Computed values

Task: estimate the DFT-PBEsol result for intermetallic ZrTi2FeNi2 (P21/m).
Answer: formation energy -0.40 eV per atom

Task: estimate the DFT (r2SCAN) result for a neutral titanium vacancy defect in titanium tantalum aluminum carbide (TiTa3Al2C2) (P3m1) (pure-element reservoirs, 32-atom supercell) (remark: doubtful).
Answer: formation energy 4.85 eV

Task: estimate the DFT (r2SCAN) result for the (111) surface of C (Fd-3m) (18.5 Å film, hydrogen-capped) (remark: doubtful: it includes the strain energy of another functional's geometry).
Answer: surface energy relative to the bulk and H2 molecules -0.952 J/m²

Task: estimate the DFT-PBE result for a neutral mercury antisite on the selenium site in ordered HgTe0.5Se0.5 (P-4m2) (32-atom supercell).
Answer: mean outward shift of the defect site's first shell of neighbours 0.314 Å and largest shift of a host atom 0.328 Å